Task: estimate the SevenNet-0 (machine-learned potential) result for Si_Ge in La4Ge3 (I-43d) (1 in 12).
Answer: substitution energy 0.42 eV

Q: What does SOGGA give for As_Te (site 2 of 3) in 1T'-TaTe2 (1 in 18) (remark: doubtful: the cells may differ in a second way, such as a distortion that only some of them made, so their differences needn't come from the stated change)?
A: The density of states within about 0.4 eV of the Fermi level is 0.399 states/eV per atom.